First-principles data

Q: What does r2SCAN give for an added argon atom in amorphous WSi2 (in one cell, at the highest saddle of the easiest endless path, with nearby atoms Si 2.39, W 2.39, Si 2.80 Å away) (remark: a learned potential made the glass)?
A: The Bader charge QB of argon is -0.21 e, the approximate partial volume of Ar is 28.2 Å³ and the largest single-atom displacement in the host matrix (species: Si) is 1.41 Å.

Q: What does HSE06 ΔSCF on r2SCAN+rVV10 geometries give for a C atom (in C6H18N3Zr; bonded to 3 H and N; one of 6 alike) of the adsorbed product of the step O-H* + Zr(NMe2)4 → O-Zr(NMe2)3* + HNMe2 on hydroxylated alpha-phase Al2O3 (0001) with 15.3 × 10¹⁴ bridging OH groups per cm² (areal coverage of 0.73 per square nanometer) (remark: not checked against measurements; the product may have lower forms)?
A: The ΔEB C 1s relative to Zr(NMe2)4 in the gas phase, C with 3 H and N neighbours, averaged over 8 atoms is -1.53 eV.

Task: estimate the LAK on r2SCAN geometries result for an O atom (neighbours Ga at 1.86 Å (which has 3 O), Ga at 1.88 Å (5 O), Zn at 1.92 Å (5 O); 2.76 Å from the defect) at an O vacancy holding one H (charge -1; as H on metal; the missing O was bonded to 1 In, 2 Ga and 1 Zn; nearest metals Ga at 1.5 Å, Zn at 1.7 Å, In at 2.4 Å, Ga at 2.5 Å and Ga at 2.9 Å) in amorphous InGaZnO4 (remark: such values missed their lab check; a learned potential made the glass; it may ionize in a larger cell; metals trap two of the electrons, and in HSE06 such forms are almost never as stable as charge +1).
Answer: electric quadrupole coupling constant C_Q of the O-17 nucleus 4.54 MHz and EFG asymmetry parameter η 0.76

Q: What does collision-limit rate theory on PBE0-D3(BJ)//ωB97X-D3(BJ) give for the gas-phase protolysis ScCp2Cl + CH3OH → Sc(CH3O)Cp2 + HCl (remark: the same calculation in ωB97M-V missed its lab check on rates; no saddle was found, and the real rate may be far lower)?
A: The log10 rate constant (upper bound, cm3 molecule-1 s-1, 100 °C, high-P limit) is -18.4, the log10 rate constant (upper bound, cm3 molecule-1 s-1, 200 °C, high-P limit) is -16.8, the log10 rate constant (upper bound, cm3 molecule-1 s-1, 300 °C, high-P limit) is -15.7 and the log10 rate constant (upper bound, cm3 molecule-1 s-1, 400 °C, high-P limit) is -14.9.

Q: What does rev-vdW-DF2 give for the elementary step SiClN(C(CH3)(NCH3))(CH3)* → SiCl* + Me-amd* on CoSi2(110) with mixed Co/Si termination (Me-amd: N,N'-dimethylacetamidinate) (remark: this method missed its lab check)?
A: The activation energy (Ea) relative to the adsorbed reactant state is 0.36 eV.

Q: What does r2SCAN give for interstitial B in α-quartz SiO2 in P3221 (net spin 1 μB at charge 0 and 0 μB at charge -1, in a metastable form at charge 0) (remark: one charge is never the lowest (negative U); other motions may carry the capture; one vibration describes it poorly; such barriers missed their lab check, and real ones can be far lower)?
A: The Marcus-theory energy barrier to electron capture, initial charge 0 is 0.28 eV.

Q: What does harmonic transition-state theory on optB88-vdW//rev-vdW-DF2 give for the dissociation of SiH2Cl2* into SiH2Cl* and Cl* on the Si-terminated (112) surface of tetragonal WSi2 precovered with 14.5 Si/nm² (surface cell area 1.24 nm²) (remark: the same calculation in rev-vdW-DF2 missed its lab check on clean surfaces' barriers; the surface itself rearranges; the layer rearranges into a lower form than its reference; an adsorbed state may be short-lived; the search may have missed a lower arrangement of the layer)?
A: The log10 of the rate constant of the forward reaction in s⁻¹ at 200 °C is 5.9, the log10 of the rate constant of the forward reaction in s⁻¹ at 300 °C is 7.0 and the log10 of the rate constant of the forward reaction in s⁻¹ at 400 °C is 7.7.

Task: estimate the HSE06 on r2SCAN geometries result for an O atom (bonded to 1 Ga and 2 Zn; 3.08 Å from the defect) at an O vacancy holding one H (charge +1; as H on metal; the missing O was bonded to 1 Ga and 3 Zn; nearest metals Zn at 1.8 Å, Zn at 1.9 Å, Zn at 2.8 Å, Ga at 3.0 Å and Zn at 3.2 Å) in amorphous Ga-Zn oxide (Ga:Zn = 1:2) (remark: such values missed their lab check; a learned potential made the glass; includes a lasting rearrangement of the glass; the sign means little, as η is near 1).
Answer: electric quadrupole coupling constant C_Q of the O-17 nucleus 4.07 MHz

Task: estimate the ωB97M-V//ωB97X-D3(BJ) result for gaseous Mg(dmap) (name: (1-dimethylamino-2-propoxo)magnesium) (remark: not checked against measurements).
Answer: EA_ad 0.77 eV

Task: estimate the G0W0@ωB97X-D3(BJ)//ωB97X-D3(BJ) result for gaseous SiCpCl3 (name: trichloro(cyclopentadienyl)silane).
Answer: binding energy of occupied level 13 counted down from the HOMO, degenerate levels counted once 17.7 eV, binding energy of occupied level 14 counted down from the HOMO, degenerate levels counted once 18.2 eV and binding energy of occupied level 15 counted down from the HOMO, degenerate levels counted once 18.7 eV

Task: estimate the r2SCAN-D4//ωB97X-D3(BJ) result for the gas-phase reaction of Rh(CH2CHCH2)(CO) with HBr giving the oxidative-addition product RhH(CH2CHCH2)Br(CO) (remark: the same calculation in ωB97M-V missed its lab check on transition metals' reaction enthalpies).
Answer: 298 K reaction enthalpy -143.9 kJ mol⁻¹

Q: What does LAK on r2SCAN geometries give for a Ga atom (neighbours O at 1.85, 1.85, 1.86 and 1.87 Å; nearest metal Ga at 3.06 Å; 4.67 Å from the defect) at an O vacancy with one H 2.3 Å away (charge 0; as H on metal; the missing O was bonded to 3 Ga; the metals nearest to the vacant site are Ga at 1.8 Å, Ga at 2.0 Å, Ga at 2.2 Å, Ga at 3.1 Å and Zn at 3.4 Å) in a-GaZnO (Ga:Zn = 5:1) (remark: a learned potential made the glass; this form is never the stable one in HSE06)?
A: The local s spin magnetization inside the PAW sphere is 0.003 electrons, the p-orbital spin population in the atom's PAW sphere is 0.002 electrons and the local d spin magnetization in the PAW sphere is 0.001 electrons.

Q: What does PBEsol give for Mg diffusing along the (10-11)[1-210] STGB of hcp Ru (remark: the same calculation in r2SCAN missed its lab check)?
A: The ΔE_seg (reference: most stable solute site in bulk Ru, negative = segregation favored) is -0.33 eV.

Task: estimate the r2SCAN result for the recoil ejection of SiI from the surface of I-modified (100) Si (2×1 reconstruction, starting termination of one H per dimer atom, 6.8 I-for-H substitutions per nm²) (SiI group with 3 Si–Si bonds to the solid and its Si at 2.45 Å below the outermost atom, launched as a whole along the outward normal, 1.18 nm² surface cell, T = 0 K).
Answer: average Si-Si bond length to the surface before the kick 2.39 Å, d(Si-I) within the group, prior to the kick 2.46 Å and total Bader charge of the group before recoil -0.03 e

Q: What does LAK ΔSCF on r2SCAN geometries give for an In atom (neighbours O at 2.12, 2.14, 2.15 and 2.19 Å; H at 1.76 Å; nearest metal Ga at 3.15 Å; 1.76 Å from the defect) at interstitial H (charge -1; as H on metal; nearest metals In at 1.8 Å, Zn at 2.1 Å, Ga at 2.7 Å, Zn at 3.1 Å and Ga at 3.5 Å) in a-In–Ga–Zn–O with cation ratio In:Ga:Zn = 3:2:1 (remark: not checked against measurements; a learned potential made the glass; usually not the lowest form at this charge; without the cell's charged background, about 0.2 eV higher per unit of positive charge)?
A: The ΔEB(In 3d) with respect to the pristine-film In average is -0.33 eV.

Q: What does r2SCAN give for an In vacancy near the interface of Al2O3 on cation-terminated In0.5Ga0.5As(001) (9.3 Å into the In0.5Ga0.5As from interface 2, the lower cation-terminated (001) face of In0.5Ga0.5As against Al2O3, at a site bonded to 4 As, Fermi level at the VBM of In0.5Ga0.5As, against tetragonal In) (remark: one site in one model; the defect moves or rebonds away from this site; not converged with the cell's size; not checked against measurements)?
A: The formation energy, charge state 0 is 3.62 eV.

Task: estimate the HSE06 result for Ti on Ga's site in CuAu-I ordered InGaAs2 in P-4m2 (net spin 0 μB at charge +1 and 1 μB at charge 0) (remark: such values missed their lab check).
Answer: E(q = +1, Req of q = 0) − E(q = +1, Req of q = +1) 0.16 eV, mean number of phonons emitted (Huang–Rhys factor) on relaxing in charge state +1 from the charge 0 geometry 7.2, effective mode energy in charge state +1, one-dimensional +1/0 configuration coordinate 21 meV, E(q = 0, Req of q = +1) − E(q = 0, Req of q = 0) 0.16 eV, mean number of phonons emitted (Huang–Rhys factor) on relaxing in charge state 0 from the charge +1 geometry 7.3 and effective mode energy in charge state 0, one-dimensional +1/0 configuration coordinate 21 meV

Q: What does LAK on r2SCAN geometries give for P-4m2 Si3Ge with 7.5×10²⁰ V atoms/cm³ occupying 6.25% of the Ge positions (ordered alloy phase, periodic dopants in the neutral charge state, undoped r2SCAN lattice vectors, spin-orbit effects omitted) (remark: not checked against measurements)?
A: The mean energy of the majority-spin V d level in the conduction band above the valence band edge is 1.43 eV, the minimum energy of the spin-majority V d level in the CB, measured from the valence band maximum is 1.19 eV, the E_top − E_VBM of the majority-spin V d resonance in the conduction band is 1.96 eV, the filling fraction of the majority-spin V d state in the conduction band is 0.0 % and the V-projected weight of the spin-majority V d states in the conduction band is 50 %.

Task: estimate the HSE06 on r2SCAN geometries result for an In atom (bonded to 6 O; 3.24 Å from the defect) at interstitial H (charge -1; as H on metal; nearest metals In at 1.9 Å, In at 1.9 Å, In at 3.2 Å, In at 3.2 Å and In at 3.5 Å) in a-InZnO (In:Zn = 5:1) (remark: such values missed their lab check, which had only other elements; a learned potential made the glass; usually not the lowest form at this charge; includes a lasting rearrangement of the glass).
Answer: ¹¹⁵In NQCC (C_Q) 174 MHz

Q: What does r2SCAN+rVV10 on rescaled rev-vdW-DF2 geometries give for one palladium atom incorporated on the nickel sublattice of NiAl at 4.2 Å below the Al/Ni-terminated (110) face (remark: the same calculation in rev-vdW-DF2 missed its lab check on pure metals)?
A: The ΔE for host + Pd(s) → host with Pd replacing one Ni + Ni(s, ferromagnetic) is -0.16 eV.

Q: What does HSE06//r2SCAN+rVV10 give for HCl-dosed β-Si3N4(0001) with 6.0 nm⁻² OH and 6.0 nm⁻² NH, at HCl coverage 0.7 nm⁻² (1.50 nm² surface cell) (remark: the starting surface has a lower form)?
A: The VBM of the upper half of the slab vs. vacuum is -7.80 eV and the conduction band minimum of the slab's upper half relative to vacuum is -1.57 eV.

Task: estimate the r2SCAN result for magnesium at the gallium position neighboring lithium at the gallium position in wurtzite GaN in P63mc (charge -1, C1 but nearly Cs symmetry, local vibrational mode: the 2nd highest of 5, in a phonon gap).
Answer: fraction of the mode's kinetic energy on one N atom 2.01 Å from the defect Li atom 0.31, fraction of the mode's kinetic energy on one N atom 2.05 Å from the defect Li atom 0.29, mode kinetic energy fraction on the defect Li 0.22 and angle between the c axis and the displacement of the defect Li atom 82 °

Task: estimate the ωB97X-D3(BJ) result for an intermediate of the gas-phase ligand exchange YCp3 + Al(CH3)3 → Y(CH3)Cp2 + Al(CH3)2Cp (spin multiplicity 1, containing both the breaking and the forming bonds).
Answer: Al–C distance (bond formed in the reaction) 2.24 Å and Mayer bond order for the aluminum–carbon bond established in the course of the reaction 0.45

Task: estimate the LDA result for V- and N-doped o-ZrO2 (Pca2₁), V on 3.12% of cation sites and N on 1.56% of anion sites (fully relaxed, single Zr31VO63N SQS) (remark: not checked against measurements).
Answer: direction-averaged optical permittivity 5.63

Task: estimate the rev-vdW-DF2 result for interstitial fluorine beneath the stepped Ir(211) surface (energetically most favourable site up to 2.15 Å into the slab, at 1.4 F atoms per square nanometre) (remark: a host atom moved far off its site; metastable, as a structure with a displaced host atom lies lower).
Answer: largest atomic displacement in the host lattice 1.48 Å and lattice distortion energy of the host 2.05 eV

Q: What does optB86b-vdW give for monolayer MoSe2 on a polar monolayer of CuBiP2Se6 (2×2 on 1×1 cells, the polar layer strained to fit, as the polar layer's dipole switches from away from MoSe2 to toward it) (remark: not checked against measurements; sensitive to the choice of valence shells)?
A: The ΔE is -1.05 meV Å⁻².

Task: estimate the r2SCAN ΔSCF on r2SCAN+rVV10 geometries result for an F atom (in F2N; bonded to N; one of 2 alike) of reacted NF3 (split into F2N (on Pd) and F (on Pd)) on bare Pd(111) (coverage 0.95 per nm²) (remark: its lab check passed, but had no case like this; other products may be lower).
Answer: F 1s binding energy (referenced to the Fermi level, calibrated to one measured line) 684.79 eV

Task: estimate the r2SCAN result for a regular Si-Si bond with an added F atom near the Si4O5N2/Si(001) interface (depth in a-Si4O5N2 = 0.1 Å, relative to interface 2) (remark: one site in one model; a lower state of another sort isn't counted; its depth differs with its charge; not checked against measurements).
Answer: energy required to move the bound F to an interstitial site 5.3 Å into the Si when the Fermi level lies at mid-gap of Si 0.98 eV

Task: estimate the HSE06 result for yttrium at the hafnium position neighboring carbon at the oxygen position in ordered Hf0.5Zr0.5O2 in Pc (polar orthorhombic phase, Hf and Zr in alternate (001) planes, charge 0, spin 1/2, on the O site with 2 Hf and 2 Zr at a mean 2.19 Å, about C1 symmetry, nucleus: O with 1 C at 1.43 Å, 2 Zr at 2.17 to 2.22 Å and 2 Hf at 2.58 to 2.73 Å, 1.43 Å from the atom with the most spin) (remark: this charge is never the stable one).
Answer: ¹⁷O HFC principal value Aii (lowest in magnitude) 5.80 MHz, oxygen-17 hyperfine interaction tensor eigenvalue with the middle absolute value 7.94 MHz, largest-magnitude principal value of the ¹⁷O hyperfine tensor -49.0 MHz and core contribution to the ¹⁷O Fermi contact term 14.3 MHz

Q: What does HSE06 give for lutetium at the hafnium position in ferroelectric orthorhombic HfO2 (charge +1, spin 1, about C1 symmetry, nucleus: O with 3 Hf at 2.05 to 2.29 Å, 2.36 Å from the atom with the most spin) (remark: a lower, rearranged state exists; the electron may be partly the host's own)?
A: The ¹⁷O A_iso is -19.6 MHz, the anisotropic ¹⁷O hyperfine coupling constant b (A∥ = a + 2b) is -23.8 MHz, the e²qQ/h for ¹⁷O is -4.96 MHz, the EFG asymmetry parameter η is 0.45, the net spin within the atom's Voronoi cell is 0.290 electrons and the integrated s spin density inside the atomic PAW sphere is 0.007 electrons.

Q: What does r2SCAN+rVV10 give for 4H-SiC(11-20) with 14.9 H per nm² adsorbed onto the initially bare surface (1.07 nm² surface cell)?
A: The broken back-bond count per simulation cell is 0.

Task: estimate the HSE06-D3(BJ)//r2SCAN+rVV10 result for the ligand transfer F* + AlCl(CH3)2 → CH3* + AlFCl(CH3), which hands CH3 to a top In atom (originally bonded to 3 O and 3 F) on fluorinated bixbyite In2O3(111) with 3.4 F/nm² (1.78 nm² surface cell) (remark: not checked against measurements; the reagent may bind far more strongly at the surface's O).
Answer: E_ads of the reactant prior to reaction (more negative = stronger binding) -2.46 eV